Simulation summary

Crystal & Symmetry & System & Method & Remark & Result \\
\hline
trigonal TaNbCN & P3m1, #156 & (101̄0)-plane biaxial strain: -2.4% & DFT-PBEsol & - & near-Fermi-level density of states (DOS, window half-width ≈ 0.2 eV) 0.600 states/eV per atom; ⟨vF⟩ 3.978 10⁵ m/s; strain energy per atom 10.02 meV atom⁻¹; half-trace of the in-plane stress tensor (compression negative) -4.587 GPa \\
SnPbGe2 & Pmm2 & - & DFT-r2SCAN & doubtful: the k-mesh, or the interpolation on it, may be too coarse & near-Fermi-level density of states (DOS, window half-width ≈ 0.2 eV) 0.436 states/eV per atom \\
MoAlN & P4/nmm & on the lattice of NbAlN & BLYP & - & near-Fermi-level density of states (DOS, window half-width ≈ 0.2 eV) 0.573 states/eV per atom \\
hexagonal LaGa₂ & P6/mmm, #191 & - & DFT-PBEsol & - & near-Fermi-level density of states (DOS, window half-width ≈ 0.2 eV) 0.569 states/eV per atom; ⟨vF⟩ 4.471 10⁵ m/s \\